CoPt3Si4 (Pm), under +4.5% shear between [010] and [001] by DFT (PBEsol) -> average nearest-neighbor distance ⟨dNN⟩ 2.340 Å, distance from cobalt to the closest atom in its first coordination shell 2.280 Å, maximum first-shell Co–neighbour separation r_max 2.924 Å
Y2GeSiO7 (Cm), +1% biaxial strain in the (001) plane by WC -> calculated band gap 4.39 eV
Ag3CuIn2Sn2 (Pm) by DFT (PBEsol) -> electronic DOS in a window of about ±0.2 eV centered on the Fermi energy 0.382 states/eV per atom
mercury thiochromite (Fd-3m) by DFT (PBEsol) -> volume per atom 18.8 Å^3/atom
Sr2CoVO6 (P4/mmm), at 4 GPa by DFT (PBEsol) -> calculated band gap 0.00 eV
La2Ag3Cu3Al4 (Amm2), uniaxial [010] strain of -1.6% by PBE+D3(BJ) -> electronic DOS in a window of about ±0.4 eV centered on the Fermi energy 0.431 states/eV per atom
TaSi3C2Ge2 (Cm) by DFT (PBEsol) -> mean radius of the first coordination shell around the tantalum site 2.327 Å
Hf4TiN5 (I4/mmm), (001) plane strained biaxially by +1%, remaining dimensions unchanged by r2SCAN meta-GGA -> electronic DOS in a window of about ±0.2 eV centered on the Fermi energy 0.347 states/eV per atom, strain energy 4.689 meV per atom, direction-averaged in-plane stress σip (positive for tension) 6.856 GPa